Calculated properties

Formula & Symmetry & System & Theory & Remark & ¹¹⁵In isotropic hyperfine constant [MHz] & Axial hyperfine parameter b for indium-115 (with A∥ = a + 2b) [MHz] \\
\hline
bixbyite In2O3 & Ia-3 & Be on In's site, charge 0, spin 1/2, on the In site with 6 O at a mean 2.19 Å, about C1 symmetry, nucleus: In with 6 O at 2.14 to 2.28 Å, 2.25 Å from the atom with the most spin & DD-PBE0 on HSE06 geometries & a lower, rearranged state exists; the isotropic part lacks core polarization & -69.5 & -1.92 \\